Computed values

* Al2B3N5 (Imm2, orthorhombic), gallium-on-boron substitution (site 2 of 2), on 1 of 15 sublattice sites: DFT-LDA computed largest gap near E_F 3.157 eV, computed HOMO-LUMO gap 3.157 eV
* CuFrO2 (Cmcm, orthorhombic), (100) surface, film thickness 11.0 Å: r2SCAN+D4 surface energy 0.3 J/m²
* InGaSe2 (P-6m2), Br substituting for Se (site 2 of 4), 1 in 24: HSE06+D3(BJ) computed HOMO-LUMO gap 0.000 eV
* PtCaGe (Imm2, orthorhombic), (100) surface, film thickness 10.8 Å: SCAN+rVV10 density of states within about 0.2 eV of the Fermi energy 0.394 states/eV per atom
* TiAlV2C4 (C2/m), (010) surface, 4.4 Å film: r2SCAN meta-GGA average nearest-neighbor distance 1.967 Å, shortest interatomic contact 1.890 Å
* ZrSc3 (P-6m2, hexagonal), sodium-on-zirconium substitution, on 1 of 9 sublattice sites: vdW-DF2 density of states within about 0.4 eV of the Fermi energy 1.619 states/eV per atom
* Hg3Cd2S3Se2 (Imm2, orthorhombic), arsenic-on-selenium substitution (site 2 of 2), on 1 of 6 sublattice sites: r2SCAN meta-GGA unit-cell edge length a 4.224 Å, unit-cell parameter b 4.236 Å, c-axis lattice parameter 30.24 Å, mean dopant-site bond length (CN = 4) 2.573 Å, change in cell volume per atom -0.253 %
* AgPd2Sc2 (P4/mbm, tetragonal), neutral interstitial boron, pure-element reservoirs, 30-atom supercell: SevenNet-l3i5 (machine-learned potential) defect formation enthalpy ΔH_f 0.8 eV
* CdFrP (P4/nmm, tetragonal): r2SCAN+SOC (remark: doubtful: it includes the strain energy of another functional's geometry) heat of formation -0.4 eV atom⁻¹
* RuBaP (P4/nmm, tetragonal): r2SCAN+SOC density of states within about 0.4 eV of the Fermi energy 0.562 states/eV per atom
* CdSiN2 (Pna2_1, orthorhombic), oxygen-on-nitrogen substitution (site 2 of 2), on 1 of 16 sublattice sites: MACE-MPA-0 (machine-learned potential) substitution energy E_sub -2.4 eV
* Ga4Ag8Sr (C2/m, monoclinic), neutral vacancy on the gallium sublattice, 26-site supercell: HSE12s density of states within about 0.4 eV of the Fermi energy 0.287 states/eV per atom